Simulation summary

crystal; system; functional; remark; result
the aqueous equilibrium [VO(OH)3] + H2O2 + H2O ⇌ [VO(O2)(OH)(H2O)3]; ligand, in any protonation state: peroxide; PBE0-D3(BJ)/SMD//B3LYP-D4 with no outer waters; not checked against measurements, and ωB97M-V/SMD's mean absolute error on binding constants is 8.1 log units; log10 of the equilibrium constant at 25 °C -6.3
gaseous PH2(SiMe3); name: (trimethylsilyl)phosphine; ωB97M-V without VV10//ωB97X-D3(BJ); -; dipole moment 1.44 D